C16Ge6Sn2Ta11Ti9 [R-3m] was studied in GGA-PBEsol, where its mass density equals 9.77 g/cc, its energy relative to competing phases equals 27 meV per atom and its DOS at the Fermi level equals 0.32 per eV per atom.
CrTiO5 [Pnma] was studied in r²SCAN, where its mass density equals 3.14 g/cc, its energy relative to competing phases equals 29 meV per atom and its E_coh equals 5.55 eV/atom.
AuHf30SbC15TeBr28 [Cm] was studied in r²SCAN, where its mass density equals 7.64 g/cc, its energy relative to competing phases equals 34 meV per atom, its E_coh equals 5.90 eV/atom and its DOS at the Fermi level equals 0.10 per eV per atom.
B2Ba3O12Ti3 [P-62m] was studied in r²SCAN, where its mass density equals 4.99 g/cc, its energy relative to competing phases equals 14 meV per atom and its E_coh equals 6.55 eV/atom.
Within r²SCAN, LiMgO4Sb [I-4] is found to have a mass density of 4.61 g/cc, an energy relative to competing phases of 21 meV per atom and an E_coh of 4.63 eV/atom.
Within r2SCAN+U, NiO5Te2 [C2/c] is found to have a mass density of 5.05 g/cc and an energy relative to competing phases of 15 meV per atom. As measured, NiO5Te2 (Pnma) has a density of 5.71 g/cm³ (single crystal).
Within r²SCAN, Zr5Ta4C5N4 [P-3m1] (no spin) is found to have a mass density of 10.13 g/cc, an E_coh of 7.73 eV/atom and a DOS at the Fermi level of 0.339 per eV per atom.
BFe3O5 ludwigite [Pbam] was studied in r2SCAN+U, where its mass density equals 4.76 g/cc and its energy relative to competing phases equals -23 meV per atom. Experiment gives it a density of 4.7 g/cm³ (paigeite).
Fe16Li12O32Si [P-43m] was studied in r2SCAN+U, where its mass density equals 4.30 g/cc and its energy relative to competing phases equals 67 meV per atom.
CaCo3HfMgNaSi3 [P4/nmm] was studied in r2SCAN+rVV10, where its mass density equals 4.92 g/cc, its energy relative to competing phases equals 58 meV per atom, its E_coh equals 4.60 eV/atom and its DOS at the Fermi level equals 0.45 per eV per atom.
Within r²SCAN, C28CuTi32 [R32] is found to have a mass density of 4.84 g/cc, an E_coh of 6.95 eV/atom and a DOS at the Fermi level of 0.322 per eV per atom.
AlSb [Pbam] was studied in r2SCAN+rVV10, where its mass density equals 4.15 g/cc, its energy relative to competing phases equals 48 meV per atom and its E_coh equals 3.45 eV/atom. When AlSb (F-43m) is measured, the density is 4.28 g/cm³. When AlSb (zincblende, F-43m) is measured, the cohesive energy is 694 kJ/mol (298 K, atomization enthalpy from thermochemical data).
Within r2SCAN+rVV10, GeP3RbSiSn [Cmc21] is found to have a mass density of 3.62 g/cc, an energy relative to competing phases of -8 meV per atom and an E_coh of 3.74 eV/atom.
Within r2SCAN+rVV10, Bi2Nb14Sn3 [P4mm] is found to have a mass density of 8.52 g/cc, an energy relative to competing phases of 211 meV per atom, an E_coh of 5.78 eV/atom and a DOS at the Fermi level of 0.87 per eV per atom.
BO6Sc3 [Pnma] was studied in r²SCAN, where its mass density equals 3.70 g/cc, its energy relative to competing phases equals 32 meV per atom and its E_coh equals 7.06 eV/atom.
Within r²SCAN, Ni13Pt3Sc6Si7 [R3m] is found to have a mass density of 7.81 g/cc, an energy relative to competing phases of 26 meV per atom, an E_coh of 5.46 eV/atom and a DOS at the Fermi level of 0.65 per eV per atom.